Simulation summary

Mn2Ti3O8 in C2/m, at 300 K by r²SCAN+U → lattice heat conductivity 4.2 W/mK, κL (isotopically pure) 4.2 W/mK, κ_lat (grain size 100 nm) 3.2 W/mK, thermal diffusivity of the lattice 1.5 mm²/s, CV/V 2.78 MJ/(m³ K), heat-capacity-weighted anharmonic linewidth-to-frequency ratio in percent 4.7
Sr2YFeO5 in Cmc21, at 300 K by r²SCAN+U → phonon thermal conductivity along the a axis 5.7 W/mK, LTC along the b-axis 3.0 W/mK, lattice part of the thermal conductivity along c 2.5 W/mK
ordered Mg0.8Hg0.2S in R3m, at 300 K by r2SCAN → lattice heat conductivity 6.4 W/mK, κL (isotopically pure) 6.6 W/mK, κ_lat (grain size 100 nm) 5.2 W/mK, thermal diffusivity of the lattice 4.0 mm²/s, CV/V 1.58 MJ/(m³ K), heat-capacity-weighted anharmonic linewidth-to-frequency ratio in percent 2.4
VMoO5 in P4/n, at 300 K by r²SCAN+U+rVV10 → phonon thermal conductivity along the a axis 7.1 W/mK, LTC along the b-axis 7.1 W/mK, lattice part of the thermal conductivity along c 2.9 W/mK
InZnAsSe in R3m, at 300 K by r²SCAN+rVV10 → lattice heat conductivity 10 W/mK, κL (isotopically pure) 10 W/mK, κ_lat (grain size 100 nm) 4.9 W/mK, thermal diffusivity of the lattice 6.5 mm²/s, CV/V 1.55 MJ/(m³ K), heat-capacity-weighted anharmonic linewidth-to-frequency ratio in percent 1.6
ordered ZnSe0.5S0.5 in P-4m2, at 600 K by r2SCAN → lattice heat conductivity 8.3 W/mK, κL (isotopically pure) 8.4 W/mK, κ_lat (grain size 100 nm) 4.2 W/mK, thermal diffusivity of the lattice 4.3 mm²/s, CV/V 1.92 MJ/(m³ K), heat-capacity-weighted anharmonic linewidth-to-frequency ratio in percent 3.4
DyCuS2 (dysprosium copper sulfide) in Pnma, at 300 K by r2SCAN → phonon thermal conductivity along the a axis 1.8 W/mK, LTC along the b-axis 2.4 W/mK, lattice part of the thermal conductivity along c 1.7 W/mK
Ce4O4S3 in Pbam, at 600 K by r2SCAN → lattice heat conductivity 1.1 W/mK, κL (isotopically pure) 1.1 W/mK, κ_lat (grain size 100 nm) 0.98 W/mK, thermal diffusivity of the lattice 0.49 mm²/s, CV/V 2.21 MJ/(m³ K), heat-capacity-weighted anharmonic linewidth-to-frequency ratio in percent 7.0
A-type Sm2O3, at 300 K by r2SCAN → phonon thermal conductivity along the a axis 5.7 W/mK, LTC along the b-axis 5.7 W/mK, lattice part of the thermal conductivity along c 5.5 W/mK; vs experiment: Sm2O3 (cubic, Mn2O3 type, Ia-3): thermal conductivity = 2.07 W/(m K); Sm2O3 (phase not stated): thermal conductivity = 2.07 W/(m K)
BaZnO2 (barium zinc oxide) in P3_121, at 300 K by r2SCAN → lattice heat conductivity 2.8 W/mK, κL (isotopically pure) 2.9 W/mK, κ_lat (grain size 100 nm) 1.9 W/mK, thermal diffusivity of the lattice 1.3 mm²/s, CV/V 2.14 MJ/(m³ K), heat-capacity-weighted anharmonic linewidth-to-frequency ratio in percent 3.2
TaCaO2N in Pmc2_1, at 600 K by r2SCAN → lattice heat conductivity 2.5 W/mK, κL (isotopically pure) 2.5 W/mK, κ_lat (grain size 100 nm) 2.3 W/mK, thermal diffusivity of the lattice 0.80 mm²/s, CV/V 3.14 MJ/(m³ K), heat-capacity-weighted anharmonic linewidth-to-frequency ratio in percent 5.8
CsMnP (cesium manganese phosphide) in P4/nmm, at 300 K by r²SCAN+rVV10 → lattice heat conductivity 3.8 W/mK, κL (isotopically pure) 3.8 W/mK, κ_lat (grain size 100 nm) 2.6 W/mK, thermal diffusivity of the lattice 2.5 mm²/s, CV/V 1.48 MJ/(m³ K), heat-capacity-weighted anharmonic linewidth-to-frequency ratio in percent 1.1
SnHgAg2Te3S in Cm, at 300 K by r²SCAN+rVV10 → lattice heat conductivity 0.39 W/mK, κL (isotopically pure) 0.39 W/mK, κ_lat (grain size 100 nm) 0.31 W/mK, thermal diffusivity of the lattice 0.29 mm²/s, CV/V 1.31 MJ/(m³ K), heat-capacity-weighted anharmonic linewidth-to-frequency ratio in percent 7.6
C40 TaSi2, at 600 K by r2SCAN (remark: metallic, and in good metals electrons carry most of the heat; by r2SCAN, their part is 25 W/(m K) at 300 K; the lattice part leaves out scattering by electrons, so may be too high) → lattice heat conductivity 8.8 W/mK, κL (isotopically pure) 8.8 W/mK, κ_lat (grain size 100 nm) 5.2 W/mK, thermal diffusivity of the lattice 3.2 mm²/s, CV/V 2.77 MJ/(m³ K), heat-capacity-weighted anharmonic linewidth-to-frequency ratio in percent 1.2
CrMoO3 (chromium molybdenum oxide) in R-3, at 600 K by r²SCAN+U → phonon thermal conductivity along the a axis 14 W/mK, LTC along the b-axis 14 W/mK, lattice part of the thermal conductivity along c 17 W/mK
Pr2O2CN2 in P-3m1, at 300 K by r2SCAN → phonon thermal conductivity along the a axis 11 W/mK, LTC along the b-axis 11 W/mK, lattice part of the thermal conductivity along c 5.0 W/mK
V4Mn2Ba3O14F2 in C2/m, at 600 K by r²SCAN+U → lattice heat conductivity 1.1 W/mK, κL (isotopically pure) 1.1 W/mK, κ_lat (grain size 100 nm) 1.1 W/mK, thermal diffusivity of the lattice 0.43 mm²/s, CV/V 2.61 MJ/(m³ K), heat-capacity-weighted anharmonic linewidth-to-frequency ratio in percent 7.3
CuMo2SbO8 in C2/c, at 300 K by r2SCAN → lattice heat conductivity 1.9 W/mK, κL (isotopically pure) 1.9 W/mK, κ_lat (grain size 100 nm) 1.7 W/mK, thermal diffusivity of the lattice 0.71 mm²/s, CV/V 2.62 MJ/(m³ K), heat-capacity-weighted anharmonic linewidth-to-frequency ratio in percent 4.0
SnLi2TeO6 in Pnn2, at 300 K by r2SCAN → phonon thermal conductivity along the a axis 2.8 W/mK, LTC along the b-axis 2.8 W/mK, lattice part of the thermal conductivity along c 3.3 W/mK
Au2CuPS4 in P1, at 300 K by r2SCAN → phonon thermal conductivity along the a axis 0.63 W/mK, LTC along the b-axis 0.74 W/mK, lattice part of the thermal conductivity along c 0.59 W/mK
K2Zn4Mn2Si4O15 in Imm2, at 300 K by r²SCAN+U → lattice heat conductivity 1.3 W/mK, κL (isotopically pure) 1.3 W/mK, κ_lat (grain size 100 nm) 1.1 W/mK, thermal diffusivity of the lattice 0.59 mm²/s, CV/V 2.19 MJ/(m³ K), heat-capacity-weighted anharmonic linewidth-to-frequency ratio in percent 8.0
BaBi2O6 (barium bismuth oxide) in P-31m, at 300 K by r2SCAN → lattice heat conductivity 4.2 W/mK, κL (isotopically pure) 4.2 W/mK, κ_lat (grain size 100 nm) 3.0 W/mK, thermal diffusivity of the lattice 2.2 mm²/s, CV/V 1.92 MJ/(m³ K), heat-capacity-weighted anharmonic linewidth-to-frequency ratio in percent 1.5
MnHfO4 (manganese hafnium oxide) in P2/c, at 600 K by r²SCAN+U → lattice heat conductivity 2.4 W/mK, κL (isotopically pure) 2.4 W/mK, κ_lat (grain size 100 nm) 2.2 W/mK, thermal diffusivity of the lattice 0.65 mm²/s, CV/V 3.69 MJ/(m³ K), heat-capacity-weighted anharmonic linewidth-to-frequency ratio in percent 4.9
Ta2Nd2O7Cl2 in C2/m, at 300 K by r2SCAN → phonon thermal conductivity along the a axis 4.4 W/mK, LTC along the b-axis 11 W/mK, lattice part of the thermal conductivity along c 4.4 W/mK